Computed values

We ran PBEsol ΔSCF on r²SCAN+rVV10 geometries on a Mo atom (bonded to 6 C, and to Si of the surface) of intact adsorbed Mo(CO)6 on bare (0001) β-Si3N4 (adsorption density 0.67 nm⁻²) (remark: its lab check passed, but had no case like this; the surface is metastable, as it has a lower form; its calibration, in a metal, may not carry over; at best metastable, as a reacted form is lower; less sure for a transition metal in a compound) and found that its core-level Mo 3d5/2 binding energy (from the vacuum level of the adsorbate-free surface, calibrated to one measured line) is 234.07 eV. When a Mo atom (bonded to 5 Cl, and to O of the surface) of intact adsorbed MoCl5 on α-cristobalite SiO2(101) surface with 4.9 single silanol groups per nm² (adsorption density 0.61 nm⁻²) is calculated with r²SCAN ΔSCF on r²SCAN+rVV10 geometries (remark: its lab check passed, but had no case like this; its calibration, in a metal, may not carry over; about the mean of a spin-split line; less sure for a transition metal in a compound), the core-level Mo 3d5/2 binding energy (from the vacuum level of the adsorbate-free surface, calibrated to one measured line) is 238.26 eV. We ran PBEsol ΔSCF on r²SCAN+rVV10 geometries on a surface Mo atom (bonded to H and 10 Mo, and to Si of the adsorbate; 0.1 Å above the adsorbate-free surface's top heavy atom; one of 2 alike) beside reacted SiH3(NEt2) (split into C4H11NSi (on Mo) and 2 × H (on Mo)) on bare Mo(110) (coverage 0.89 per nm²) (remark: its lab check passed, but had no case like this; other products may be lower) and found that its core-level Mo 3d5/2 binding energy (from the Fermi level, calibrated to one measured line) is 227.64 eV and its core-level Mo 3d5/2 binding-energy shift (relative to the substrate's own line) is -0.25 eV.